r2SCAN+rVV10 predicts that Ba₂PtTe [Fm3̄m, #225] has a volume per atom of 32.5 Å^3/atom. r2SCAN predicts that Fe₄Co₃Al [Im3̄m, #229] has a volume per atom of 11.8 Å^3/atom.